DFT results

With r²SCAN+U, we obtain for NaCaVF6 [P4_2nm, No. 102] an average vanadium spin moment with its induced spin polarisation included of 2 Bohr magnetons.

Calculations on Li3ReH8 [Cm, No. 8] with r²SCAN + SOC yield a r2SCAN Eg w/ SOC of 2.54 eV.